First-principles data

Compound  Space group  Functional  Remark  Result
orthorhombic Nb$_3$Hf$_4$  Imm2  PET-OMat-S (machine-learned potential)  without LO-TO splitting  highest-frequency Γ mode without LO–TO splitting 173 1/cm
tetragonal CdGeO$_2$  P4/nmm  rev-vdW-DF2  -  ΔH$_f$ -0.9 eV atom⁻¹